With transition-state theory on rev-vdW-DF2//r2SCAN+rVV10, we obtain for tricarbonyl(trimethylenemethane)ruthenium adsorbed on a full inhibitor layer of diethyl sulfide (bound by Et2S → C2H5S* + C2H5*; 2.2 per nm²), less one molecule per cell, on clean (100)-oriented TiN surface (at a gas pressure of 10 Pa, in a 1.78 nm² simulation cell) (remark: not checked against measurements; with estimated vibrations) a log10 of the equilibrium fractional coverage by the intact molecule at 250 °C, ignoring reactions of -6.4. With transition-state theory on ωB97M-V//r2SCAN+rVV10, we obtain for acetone adsorbed on a-HfO2 slab with 6.7 surface OH per nm² (at a gas pressure of 10 Pa, in a 1.19 nm² simulation cell) (remark: not checked against measurements; one patch of a glass that a learned potential made) a log10 of the equilibrium fractional coverage by the intact molecule at 250 °C, ignoring reactions of -3.1.